According to LDA, MoZn₇ (space group Fm-3m, No. 225) (compare: mixture) has a DFT-LDA atomic volume of 13.59 Å³/atom and a LDA formation energy of -0.021 eV atom⁻¹.